{"compound": "vapor-phase ligand metathesis of PtF6 with SiH2Cl2 giving PtClF5 and SiH2ClF", "method": "ωB97M-V//ωB97X-D3(BJ)", "Eckart tunnelling correction κ for the highest-energy TS at 100 °C": 1, "Eckart tunnelling correction κ for the highest-energy TS at 200 °C": 1, "Eckart tunnelling correction κ for the highest-energy TS at 300 °C": 1, "Eckart tunnelling correction κ for the highest-energy TS at 400 °C": 1}